Computed values

With r²SCAN, we obtain for NaLi2AgS2 [Ibam] an electron effective mass m_e* along the a direction of 0.47 mₑ, an electron m* (∥ c) of 0.59 mₑ and an electron effective mass along b of 0.87 mₑ.
Calculations on Na2CeCuCl8 [P-1] with r2SCAN+U+rVV10 yield an atomic volume of 25.2 Å3/atom.
Calculations on MnAl10 [Fd-3m] with r²SCAN yield a manganese 3d occupation number per atom of 6.1, an occupied Mn 3d band center relative to the Fermi level of -2.53 eV, an aluminum 3p occupation number per atom of 2.1 and an occupied Al 3p band center relative to the Fermi level of -4.36 eV.
With r²SCAN, we obtain for CaNbO2N [Pmc2_1] a CBM effective mass of 1.60 mₑ.
Calculations on Y2Au3Zn4Al [P-4m2] with r²SCAN yield an aluminum 3p occupation number per atom of 2.9 and an occupied Al 3p band center relative to the Fermi level of -3.24 eV.
With r2SCAN+rVV10, we obtain for Tl2Ag2Se3S [C2] an optical reflectivity R at 450 nm of 26 %, an optical reflectivity R at 550 nm of 31 %, an optical reflectivity R at 633 nm of 32 % and an optical reflectivity R at 650 nm of 33 %.
With r²SCAN, we obtain for CsTl2TaO4 [Imm2] a Ta-site V_zz of -11.6 ×10²¹ V/m², a Ta quadrupolar asymmetry parameter η_Q of 0.70, an abs(C_Q) for Ta of 888 MHz and a highest Ta NQR frequency of 180 MHz.
Calculations on Na2HgMnI6 [R3] with r2SCAN+U+rVV10 shifted to the HSE06 gap yield a calculated excess of the optical onset over the energy gap of 0.10 eV, a photon energy hν at the 10 per micron onset of direct absorption of 3.04 eV, an α at 589 nm (direct transitions only) of 0.00 per μm and an ideal solar cell efficiency for a 0.5 μm thick absorber with direct absorption only of 8.4 %.
Calculations on SbAs [R-3m] with r2SCAN+rVV10 yield an average Bader charge of Sb of 0.31 e and an average Bader charge of As of -0.31 e.
With r2SCAN+U, we obtain for SrEuNiO2Br2 [I4mm] an elastic stiffness constant C11 of 137 GPa, an elastic stiffness constant C12 of 59.3 GPa, an elastic stiffness constant C13 of 21.9 GPa, an elastic stiffness constant C33 of 22.4 GPa, an elastic stiffness constant C44 of 24.1 GPa and an elastic stiffness constant C66 of 64.3 GPa.
With r²SCAN, we obtain for TaVMo3 [Cmcm] a d_NN(V–Mo) of 2.67 Å, a smallest molybdenum–molybdenum separation d_min of 2.71 Å and a d_NN(Ta–Mo) of 2.72 Å.
With r2SCAN+rVV10, we obtain for Ca2AgSbSe4 [P2/m] a Se 4p-band center vs. VBM (occupied states) of -2.47 eV.
Calculations on Rb4Cu3Br10 [I4/mmm] with HSE yield a calculated bandgap energy of 0.00 eV.
Calculations on Li8Hg3 [R-3m] with r²SCAN yield a real permittivity ε′ at 633 nm of -16 and an imaginary permittivity ε″ at 633 nm of 3.4.
With r²SCAN, we obtain for Na5SrTaP4 [Cc] an atomic volume of 25.0 Å3/atom.
With r2SCAN+rVV10, we obtain for WMo3Te2S6 [P-6m2] an atomic volume of 19.7 Å3/atom.